Computed values

Compound, Symmetry, Case, Functional, Remark, Result
cubic Cu (copper), Fm-3m, "decohesion at a (111) layer of manganese atoms substituting for copper, 9.04 Mn atoms/nm² (1 per 2 primitive surface cells), charge-neutral supercell, cleaved between atomic layers 2.06 Å apart", r2SCAN, not checked against measurements, relaxed cleavage energy (sum over both faces) 3.07 J m-2
TiB2, P6/mmm, "cleavage on the (0001) plane, AlB2-type structure, cut between atomic planes 1.61 Å apart, with Ti outermost on one side and B on the other", PBEsol on rescaled r2SCAN geometries, not checked against measurements, "relaxed work of separation W_sep in the 1×1 surface cell (both surfaces combined) 9.04 J m-2; rigid W_sep (both faces together, unrelaxed) 9.22 J m-2; ideal cleavage strength (rigid separation, estimated at the opening where the r2SCAN stress peaks) 54.9 GPa"
cubic CaO (calcia), Fm-3m, "(211) cleavage, calcium and oxygen in the top layer of each fracture surface, split between planes spaced 0.98 Å apart", HSE06 on r2SCAN geometries, not checked against measurements, relaxed work of separation W_sep in the 1×1 surface cell (both surfaces combined) 3.88 J m-2
cubic InAs (indium(III) arsenide), F-43m, "(100) cleavage, stepped cleavage surface, 6.11 Å × 6.11 Å surface cell", r2SCAN, "not checked against measurements; the clean faces are a reconstruction, which may need heat to form; may depend on the slab's thickness", "relaxed W_sep (two-surface total, lowest-energy r2SCAN geometry found) 1.489 J m-2"
Ir, Fm-3m, "cleavage through a sheet of Te on Ir sites in the (111) plane, 3.91 Te per nm² or 1 per 4 primitive cells of the plane, neutral cell, cut between atomic planes 2.22 Å apart", r2SCAN, not checked against measurements, relaxed cleavage energy (sum over both faces) 2.95 J m-2
cubic Mo (molybdenum), Im-3m, "decohesion at a (100) layer of zirconium atoms substituting for molybdenum, 2.52 Zr atoms/nm² (1 per 4 primitive surface cells), charge-neutral supercell, cleaved between atomic layers 1.58 Å apart", r2SCAN+rVV10 on r2SCAN geometries, not checked against measurements; r2SCAN probably overstates the clean faces' magnetism, relaxed cleavage energy (sum over both faces) 7.00 J m-2
Pt3Ti, Pm-3m, "cleavage on the (100) plane, L12 structure, cut between atomic planes 1.96 Å apart, with Pt and Ti outermost on one side and Pt on the other", r2SCAN, not checked against measurements, "relaxed work of separation W_sep in the 1×1 surface cell (both surfaces combined) 4.66 J m-2; rigid W_sep (both faces together, unrelaxed) 4.94 J m-2; theoretical cohesive strength for rigid-block separation 34.8 GPa; critical opening δc at peak cohesive stress 0.6 Å; rigid W_sep per broken bond 0.59 eV"
cubic CoSi2 (cobalt disilicide), Fm-3m, "(210) cleavage, cubic fluorite, opposite faces terminated by Co and Si respectively, layer spacing 0.59 Å at the cleavage plane", RPBE on rescaled r2SCAN geometries, not checked against measurements; may be of another magnetic state, "relaxed work of separation W_sep in the 1×1 surface cell (both surfaces combined) 3.49 J m-2; rigid W_sep (both faces together, unrelaxed) 3.78 J m-2; ideal cleavage strength (rigid separation, estimated at the opening where the r2SCAN stress peaks) 25.8 GPa"
rhombohedral Al2O3 (aluminium oxide), R-3c, "(10-11) cleavage, corundum-type structure, with a stepped cut in a cell of 5.13 × 8.46 Å at 95°", r2SCAN, not checked against measurements, "relaxed W_sep (two-surface total, lowest-energy r2SCAN geometry found) 4.62 J m-2"
cubic Rh (metallic rhodium), Fm-3m, "decohesion at a (111) layer of zinc atoms substituting for rhodium, 4.0 Zn atoms/nm² (1 per 4 primitive surface cells), charge-neutral supercell, cleaved between atomic layers 2.19 Å apart", RPBE on rescaled r2SCAN geometries, not checked against measurements; may be of another magnetic state, relaxed cleavage energy (sum over both faces) 3.42 J m-2
cubic AuCu3, Pm-3m, "(111) cleavage, L1₂ structure, mixed Cu and Au termination on both sides, cut across a 2.16 Å interlayer gap", r2SCAN+rVV10 on r2SCAN geometries, not checked against measurements, "relaxed work of separation W_sep in the 1×1 surface cell (both surfaces combined) 3.23 J m-2; rigid W_sep (both faces together, unrelaxed) 3.28 J m-2; ideal cleavage strength (rigid separation, estimated at the opening where the r2SCAN stress peaks) 21.3 GPa"
hexagonal Y (yttrium), P63/mmc, "(10-10) cleavage, cleaved between atomic layers spaced 2.13 Å apart", RPBE on rescaled r2SCAN geometries, not checked against measurements, "relaxed work of separation W_sep in the 1×1 surface cell (both surfaces combined) 1.791 J m-2; rigid W_sep (both faces together, unrelaxed) 1.856 J m-2; ideal cleavage strength (rigid separation, estimated at the opening where the r2SCAN stress peaks) 7.90 GPa"
orthorhombic P (phosphorus), Cmce, "(010) cleavage, black-phosphorus type, axes a < c < b, cleaved between planes 3.22 Å apart", r2SCAN+rVV10, not checked against measurements, "relaxed work of separation W_sep in the 1×1 surface cell (both surfaces combined) 0.445 J m-2; rigid W_sep (both faces together, unrelaxed) 0.446 J m-2; theoretical cohesive strength for rigid-block separation 2.20 GPa; critical opening δc at peak cohesive stress 0.64 Å"
cubic CdTe (cadmium telluride), F-43m, "(100) cleavage, stepped cleavage surface, 6.55 Å × 6.55 Å surface cell", HSE06 on r2SCAN geometries, "not checked against measurements; the clean faces are a reconstruction, which may need heat to form; may depend on the slab's thickness", "relaxed W_sep (two-surface total, lowest-energy r2SCAN geometry found) 0.651 J m-2"
TiSi, Pnma, "cleavage on the (100) plane, FeB-type structure, axes b < c < a, with a stepped cut in a cell of 4.99 × 7.26 Å", r2SCAN+rVV10 on r2SCAN geometries, not checked against measurements; r2SCAN probably overstates the clean faces' magnetism, "relaxed W_sep (two-surface total, lowest-energy r2SCAN geometry found) 5.25 J m-2"
hexagonal Ru (ruthenium metal), P63/mmc, "decohesion at a (0001) layer of indium atoms substituting for ruthenium, 3.95 In atoms/nm² (1 per 4 primitive surface cells), charge-neutral supercell, cleaved between atomic layers 2.13 Å apart", r2SCAN+rVV10 on r2SCAN geometries, not checked against measurements; r2SCAN probably overstates the clean faces' magnetism, relaxed cleavage energy (sum over both faces) 5.01 J m-2